DFT results

* clean Mo(110) vs. a-Si<sub>3</sub>N<sub>4</sub> bearing 4.3 NH<sub>2</sub>/nm² and 4.3 NH/nm², initial uptake of dicarbonyl(methylcyclopentadienyl)(nitrosyl)molybdenum after the inhibitor acetylacetone (enol) (100 Pa; a full layer wherever it stays), precursor pressure at the surface 10 Pa: transition-state theory on rev-vdW-DF2//r2SCAN+rVV10 (no better than guessing on published processes) (remark: this method missed its lab check on sticking probabilities; first steps on ideal surfaces, not a film's selectivity; one patch of a glass that a learned potential made; the slab has a lower form; this approach missed its lab check on selectivity; uptake on Mo(110) is rough) orders of magnitude by which uptake on Mo(110) is faster than on Si<sub>3</sub>N<sub>4</sub> at 150 °C -18.2, orders of magnitude by which uptake on Mo(110) is faster than on Si<sub>3</sub>N<sub>4</sub> at 250 °C -15.2, orders of magnitude by which uptake on Mo(110) is faster than on Si<sub>3</sub>N<sub>4</sub> at 350 °C -13.2